Calculated properties

Compound; Space group; Method; Result
Rh2VAl intermetallic; I4/mmm; r2SCAN; "Rh–Al nearest-neighbor distance 2.62 angstrom; Rh–V nearest-neighbor distance 2.62 angstrom"
HfRu6Al5 intermetallic; Immm; r2SCAN; "Ru–Al nearest-neighbor distance 2.58 angstrom; Hf–Ru nearest-neighbor distance 2.67 angstrom"
YSc5Al4 intermetallic; P4/mmm; r2SCAN; "Sc–Al nearest-neighbor distance 2.92 angstrom; Y–Y nearest-neighbor distance 3.38 angstrom"
potassium strontium tantalum selenide KSrTaSe4; P21/m; r2SCAN+rVV10; "Ta–Se nearest-neighbor distance 2.39 angstrom; Sr–Se nearest-neighbor distance 3.14 angstrom; K–Se nearest-neighbor distance 3.31 angstrom"